DFT results

amorphous SiO₂ with one OH group per six Si atoms (Si₃₆O₇₅H₆ model), reaction Si-OH + CH3OH → Si-OCH3 + H2O of one molecule with one Si-OH bond, single site chosen for low TS energy, bond length: 1.61 Å, attacked Si coordination: 4 O, leaving O coordination: 1 H + 1 Si, bond angle at that O: 121° by transition-state theory on r2SCAN+rVV10 (remark: not checked against measurements; the glass is a bond-switching model; the highest of 2 saddles; includes a lasting rearrangement of the glass; no tunnelling or back reaction) -> log₁₀ of the pseudo-first-order rate constant per bond in s⁻¹, in equilibrium with gas at 1 bar and 400 °C -0.4, log₁₀ of the pseudo-first-order rate constant per bond in s⁻¹, in equilibrium with gas at 1 bar and 900 °C 1.7